compound & space group & system & functional & remark & result \\
\hline
SrCuAs & P$\bar{6}$m2, hexagonal & - & DFT-HSE06 & - & DOS near E$_F$ (about ±0.4 eV) 0.095 states/eV per atom \\
Eu$_3$Zn$_2$Ga & P4/mmm, tetragonal & - & DFT-PBEsol & - & DOS near E$_F$ (about ±0.4 eV) 2.796 states/eV per atom; spin polarization near the Fermi level 79.43 %; highest Gamma-point phonon wavenumber of the calculated cell 130.3 cm-1; maximum spin magnetic moment on a single atom 6.806 Bohr magnetons \\
TiNbRu2 & C2/m & - & revTPSS & - & DOS near E$_F$ (about ±0.4 eV) 1.127 states/eV per atom \\
Y$_6$P$_3$TeS$_2$ & C2/m, monoclinic & - & optPBE-vdW & - & DOS near E$_F$ (about ±0.4 eV) 0.349 states/eV per atom \\
In$_6$Bi$_2$SbTe$_2$Se & Cm, monoclinic & - & DFT-HSE06 & - & DOS near E$_F$ (about ±0.4 eV) 0.319 states/eV per atom \\
LuSc$_2$Co$_3$C$_6$ & C2, monoclinic & - & DFT-HSE06 & - & DOS near E$_F$ (about ±0.4 eV) 0.207 states/eV per atom; highest Gamma-point phonon wavenumber of the calculated cell 1420 cm-1 \\
GeSi5C5Sn & P3m1 & -0.8% biaxial strain in the (0001) plane & DFT-PBEsol & - & DOS near E$_F$ (about ±0.4 eV) 0.132 states/eV per atom; E$_{strain}$ 2.037 meV per atom; average in-plane normal stress (+ tensile, − compressive) -3.263 GPa \\
SnPt$_2$Se$_6$ & R$\bar{3}$, rhombohedral & - & rev-vdW-DF2 & - & DOS near E$_F$ (about ±0.4 eV) 0.168 states/eV per atom \\
TiMnIr$_8$ & P4/m, tetragonal & - & AM05 & - & DOS near E$_F$ (about ±0.4 eV) 0.814 states/eV per atom; spin polarization near the Fermi level 8.21 %; maximum spin magnetic moment on a single atom 2.897 Bohr magnetons \\
Mn$_3$Co$_5$RuBi$_3$ & Imm2, orthorhombic & - & DFT-HSE06 & - & DOS near E$_F$ (about ±0.4 eV) 0.443 states/eV per atom; spin polarization near the Fermi level -31.01 %; maximum spin magnetic moment on a single atom 4.167 Bohr magnetons; mixing energy relative to MnRu$_2$Bi and MnCo$_2$Bi in the Fm$\bar{3}$m structure -11.20 meV per atom \\
Ba$_2$Sr$_3$Pd & C2/m, monoclinic & - & DFT-PBEsol & doubtful: it relaxed to a cell whose proportions differ from the given one's by over 8% & DOS near E$_F$ (about ±0.4 eV) 1.040 states/eV per atom \\
NbPtAl$_2$ & Cmmm, orthorhombic & - & DFT-HSE06 & - & DOS near E$_F$ (about ±0.4 eV) 0.350 states/eV per atom \\